{"formula": "Al1 Cd1 Sb1 Te1", "sg": "#31", "xc": "DFT-r2SCAN", "volume per atom [A^3/atom]": 32.0}
{"formula": "Ba2 Se4 Zr1", "sg": "#139", "xc": "derived from perturbation theory for the dielectric response (r2SCAN)", "greatest of the three principal refractive indices": 2.84, "largest principal value of Z*(Zr) [e]": 8.52}